Calculated properties

PBE+D3(BJ) gives W4S5Se3 (Pm) (ordered, space group Pm, 25% unlike pairs) an E_f of -0.81 eV atom⁻¹.